Computed values

crystal & symmetry & system & functional & remark & result \\
\hline
h-boron nitride & P6_3/mmc & B on the N site, total magnetization (μB): 1 for q = +1, 0 for q = 0 & DD-r2SCAN & - & mass-weighted displacement ΔQ between the charge states (+1/0) 9.45 amu^½ Å; largest displacement of an atom between the charge states (+1/0) 0.95 Å \\
4H-SiC & P63mc & vanadium (V, which isn't a vacancy) on Si's site next to a vacancy of C, 4H polytype, charge -2, spin 1/2, on the hexagonal site of C and the quasi-cubic site of Si, about Cs symmetry, nucleus: C with 3 Si at 1.84 to 1.86 Å and 1 V at 2.26 Å, 2.26 Å from the atom with the most spin & PBEsol on HSE06 geometries & - & isotropic ¹³C hyperfine coupling a -16.3 MHz; axial ¹³C hyperfine coupling b (A∥ = a + 2b) 1.04 MHz; net spin on the atom (in its Voronoi cell) 0.006 electrons \\
InGaZnO4 (amorphous, quench rate = 3 K/ps) & - & In atom (bonded to 6 O; 3.73 Å from the defect) at an O vacancy (charge +2; the missing O was bonded to 2 In, 1 Ga and 1 Zn; nearest metals Zn at 2.3 Å, Ga at 2.3 Å, In at 2.4 Å, In at 2.4 Å and Zn at 3.7 Å) & r2SCAN & such values missed their lab check, which had only other elements; a learned potential made the glass & quadrupole coupling C_Q of ¹¹⁵In -269 MHz; field-gradient asymmetry η 0.58 \\
beta-Ga2O3 & C2/m & Tc on Ga's site, charge +2, spin 1, on the Ga site with 6 O at a mean 2.00 Å, about C1 symmetry, nucleus: Ga with 4 O at 1.81 to 1.93 Å, 3.4 Å from the atom with the most spin & PBEsol on HSE06 geometries & - & quadrupole coupling eQVzz/h of ⁶⁹Ga 34.1 MHz; net spin on the atom (in its Voronoi cell) 0.010 electrons \\
diamond cubic Si & Fd-3m & Te on Si's site next to Zn on Si's site, in its lowest form at each charge & DD-r2SCAN & - & transition level above valence band (+1/0) 0.02 eV; pressure coefficient of the transition level's height above the valence band (+1/0) -6 meV/GPa; pressure coefficient of the transition level's depth below the conduction band (+1/0) -11 meV/GPa \\
Q³ α-cristobalite SiO2(101) surface (4.9 SiOH nm⁻²) & - & band of the Hf-O stretch of OH bonded to Hf (mixed with the bend of OH bonded to Hf; the 3rd highest in wavenumber of 3 such; 2 modes per cell) at the reacting site before the step Hf-O-H* + TiCl4 → Hf-O-TiCl3* + HCl (earlier: HfCl4 binds at O-H and loses Cl as HCl, then H2O replaces the grafted group's Cl with OH, releasing HCl (three times)), simulation cell of 1.6 nm² & r2SCAN+rVV10 & not checked against measurements & infrared intensity (per cell, field normal to the surface) 13 km/mol \\
zircon-type hafnium silicate & - & Al-F pair (Al(Si)–F(O)), charge -1, spin 1/2, about Cs symmetry, nucleus: Al with 3 O at 1.70 Å and 1 F at 1.74 Å, part of the defect, 3.84 Å from the atom with the most spin & r2SCAN on HSE06 geometries & this charge is never the stable one & quadrupole coupling eQVzz/h of ²⁷Al 14.7 MHz; net spin on the atom (in its Voronoi cell) 0.001 electrons \\
gas-phase dissociation SiMe3(StBu) → SiMe2(StBu) + CH3 & - & - & CCSD(T)//ωB97X-D3(BJ) & not checked against measurements & bond dissociation energy at 0 K 3.82 eV \\
subsurface interstitial H under the Ni/Si-terminated NiSi(010) surface & - & axes b < a < c, the most weakly bound atom of an adsorbed layer of 10.4 H atoms/nm² (6 per cell), with the others left on the surface, most stable site 2.15 to 4.3 Å deep & RPBE on rescaled rev-vdW-DF2 geometries & the same calculation in rev-vdW-DF2 missed its lab check on pure metals & energy relative to H on the surface 0.94 eV \\
P on Si's site with added H near the interface of nitrided SiO2 on 4H-SiC(11-20) & - & d = 2.2 Å into 4H-SiC from interface 1 & r2SCAN & one site in one model; shallow levels aren't counted; its depth differs with its charge & stable charge with the Fermi level at the VBM of 4H-SiC 2 e; stable charge with the Fermi level at the CBM of 4H-SiC 0.00 e \\
SiOₓ glass (x = 1.5, simulated as Si44O66) & - & reaction Si-O + NH3 → Si-NH2 + H-O of one molecule with one Si-O bond, a single typical 1.61 Å bond between the attacked Si (bound to 4 O) and the leaving O (bound to 2 Si, bond angle 165°) & r2SCAN+rVV10 & this method missed its lab check on reaction energies; the glass is a bond-switching model; other bonds change too & free energy of reaction (each gas at 1 bar, 25 °C) 1.86 eV; free energy of reaction (each gas at 1 bar, 400 °C) 2.49 eV; free energy of reaction (each gas at 1 bar, 900 °C) 3.29 eV \\
diffusion of the interstitial N along the coincidence interface of C54 TiSi2(001) with Ru(0001) & - & matched at 1:3 surface cells, rotated by 29.9°, Ru strained by 2% and 1.4%, with a the shortest axis and c the longest & RPBE & the same calculation in r2SCAN missed its lab check; an idealized interface & migration barrier (along [110]) 0.63 eV; migration barrier (in the plane, perpendicular to [110]) 0.73 eV; migration barrier in the easiest direction minus the bulk's -0.19 eV; migration barrier in the easiest direction minus the bulk's, plus the segregation energy -0.48 eV \\